IGZO (P2/m), interstitial gallium (Gaᵢ), with its cations ordered, net spin 1 μB at charge +2 and 0 μB at charge +1, in a metastable form at charge +2 / DD-r2SCAN + one-dimensional multiphonon theory with HSE06 coupling (remark: one charge is never the lowest (negative U); the same atoms are lower as another defect; from an extrapolated curve; near or past the s-wave limit, so it only shows fast capture; such values missed their lab check badly, and real capture can be far faster) / electron capture cross section by direct multiphonon emission at room temperature for the defect in charge state +2: 6e-12 cm²
c-silicon, gold at a substitutional site next to indium at a substitutional site (AuSi–InSi), net spin 1 μB at charge -1 and 0 μB at charge -2 / HISS + one-dimensional multiphonon theory with HSE06 coupling (remark: such values missed their lab check badly, and real capture can be far faster) / electron capture cross section by direct multiphonon emission at room temperature for the defect in charge state -1: 4.7e-17 cm²
monoclinic zirconia (P2₁/c), germanium substituting for zirconium (GeZr), net spin 1 μB at charge -1 and 0 μB at charge -2 / r2SCAN + one-dimensional multiphonon theory with HSE06 coupling (remark: one charge is never the lowest (negative U); such values missed their lab check badly, and real capture can be far faster) / electron capture cross section by direct multiphonon emission at room temperature for the defect in charge state -1: 1.6e-16 cm²
β-gallium oxide, tungsten substituting for gallium (WGa), on the Ga site with 6 O neighbours at a mean 2.00 Å, net spin 1 μB at charge +2 and 2 μB at charge +1 / r2SCAN + one-dimensional multiphonon theory with HSE06 coupling (remark: from an extrapolated curve; other routes probably dominate; such values missed their lab check badly, and real capture can be far faster) / electron capture cross section by direct multiphonon emission at room temperature for the defect in charge state +2: 1.6e-15 cm²
wurtzite GaN (P63mc), N on Ga's site, net spin 0 μB at charge 0 and 1 μB at charge -1, in a metastable form at charge 0 / DD-r2SCAN + one-dimensional multiphonon theory with HSE06 coupling (remark: from an extrapolated curve; other routes probably dominate; depends on where the coupling is taken; such values missed their lab check badly, and real capture can be far faster) / direct MPE hole capture cross section at room temperature (initial charge -1): 6.6e-19 cm²
beta-Si3N4 (P63/m), interstitial Ir, net spin 1 μB at charge 0 and 0 μB at charge -1 / HSE06 + one-dimensional multiphonon theory (remark: the carrier changes its orbital on the way; such values missed their lab check badly, and real capture can be far faster) / electron capture cross section by direct multiphonon emission at room temperature for the defect in charge state 0: 9.7e-19 cm² / electron capture cross section by direct multiphonon emission at 150 K for the defect in charge state 0: 3e-19 cm² / electron capture cross section by direct multiphonon emission at 450 K for the defect in charge state 0: 2.5e-18 cm² / direct multiphonon rate coefficient for electron capture at room temperature into the defect with initial charge q = 0: 1.3e-11 cm³/s / activation energy of the electron capture cross-section near 300 K, charge state 0: 0.06 eV
4H-silicon carbide (P6₃mc), calcium substituting for silicon (CaSi), on the quasi-cubic site of Si, net spin 1 μB at charge -1 and 0 μB at charge -2 / DD-r2SCAN + one-dimensional multiphonon theory with HSE06 coupling (remark: from an extrapolated curve; other routes probably dominate; depends on where the coupling is taken; such values missed their lab check badly, and real capture can be far faster) / direct MPE hole capture cross section at room temperature (initial charge -2): 9.3e-20 cm²
low quartz (silica), copper substituting for silicon (CuSi), net spin 3 μB at charge 0 and 2 μB at charge -1 / DD-r2SCAN + one-dimensional multiphonon theory with HSE06 coupling (remark: the carrier changes its orbital on the way; a real capture probably passes through an excited state; from an extrapolated curve; near or past the s-wave limit, so it only shows fast capture; depends on where the coupling is taken; such values missed their lab check badly, and real capture can be far faster) / direct MPE hole capture cross section at room temperature (initial charge -1): 2.2e-18 cm²